Simulation summary

- SrPtAs (P63/mmc): linear response in PBEsol electron-phonon coupling λ 0.82
- Ru1 Zr3 (P4/mmm): linear response in PBEsol electron-phonon coupling λ 0.53
- dibarium nitride (R-3m): linear response in PBEsol electron-phonon coupling λ 0.54
- Ag1 S1 Se1 (Pmn2<sub>1</sub>): linear response in PBEsol electron-phonon coupling λ 0.57
- Au1 Sb1 (Fm-3m): linear response in PBEsol electron-phonon coupling λ 0.79
- KPtTl (Pnma): linear response in PBEsol electron-phonon coupling λ 0.25
- AcIrIn5 (P4/mmm): linear response in PBEsol electron-phonon coupling λ 0.30
- TiN (P63/mmc): linear response in PBEsol electron-phonon coupling λ 0.54
- Au1 Ca1 Cd2 (Cmcm): linear response in PBEsol electron-phonon coupling λ 0.31
- Zr2TcAg (P4/mmm): linear response in PBEsol electron-phonon coupling λ 0.63
- B1 Ir3 Sc1 (Pm-3m): linear response in PBEsol electron-phonon coupling λ 0.34
- B2 Ge1 Sc2 (P-6m2): linear response in PBEsol electron-phonon coupling λ 0.79
- Cu1 Ga3 In1 Tl1 (P4/nmm): linear response in r2SCAN electron-phonon coupling λ 0.88
- PtBi2 (P-3m1): linear response in PBEsol electron-phonon coupling λ 1.11
- LiRh2Ge (Fm-3m): linear response in PBEsol electron-phonon coupling λ 0.12
- Pb1 Pd1 Rh1 Sb1 (P3m1): linear response in PBEsol electron-phonon coupling λ 0.60